| crystal | symmetry | system | theory | remark | isotropic hyperfine parameter a for ¹⁷O [MHz] | anisotropic ¹⁷O hyperfine coupling constant b (A∥ = a + 2b) [MHz] | quadrupolar coupling constant χ of oxygen-17 [MHz] | Voronoi atomic spin population ρ [electrons] |
|---|---|---|---|---|---|---|---|---|
| monoclinic HfO2 | P21/c | Ba on Hf's site next to W on Hf's site, charge +1, spin 1/2, about C1 symmetry, nucleus: O with 1 O at 2.03 Å and 4 Hf at 2.15 to 2.79 Å, with the most spin | DD-PBE0 on HSE06 geometries | a lower, rearranged state exists | -76.6 | -89.2 | -7.47 | 0.540 |
| alpha-Al2O3 | R-3c, no. 167 | Cr atom occupying an Al lattice site (CrAl), charge +2, spin 1/2, about C1 symmetry, nucleus: O with 1 Cr at 1.78 Å and 3 Al at 1.92 to 2.16 Å, 1.78 Å from the atom with the most spin | DD-PBE0 on HSE06 geometries | - | 4.87 | -13.1 | -3.48 | -0.024 |